According to r2SCAN+rVV10, tetragonal Nb4O5(100) deposited on cubic LaAlO3(110) (remark: this method failed a lab check: work of separation) has a work of separation of 2.14 J/m².